perovskite CaTiO₃ with 1 Ca replaced by La and 1 Ti by Sc in a supercell of 8 formula units (one quasi-random cell, stress-free, space group P1, pseudocubic axes a ≤ b ≤ c) was studied in PBEsol on r²SCAN+rVV10 geometries (remark: not checked against measurements), where its mean Born effective charge of Ca along a equals 2.44 e, its mean Born effective charge of Ca along b equals 2.46 e, its mean Born effective charge of Ca along c equals 2.50 e, its mean Born effective charge of La along a equals 4.01 e, its mean Born effective charge of La along b equals 4.36 e and its mean Born effective charge of La along c equals 3.92 e. Within PBEsol on r²SCAN+rVV10 geometries, C-substituted perovskite CaTiO₃ (1 C on Ti sites per 8 formula units) (stress-free, space group P1, pseudocubic axes a ≤ b ≤ c) (remark: not checked against measurements) is found to have a mean Born effective charge of Ca along a of 2.44 e, a mean Born effective charge of Ca along b of 2.44 e, a mean Born effective charge of Ca along c of 2.48 e, a mean Born effective charge of Ti along a of 6.15 e, a mean Born effective charge of Ti along b of 6.07 e and a mean Born effective charge of Ti along c of 6.02 e.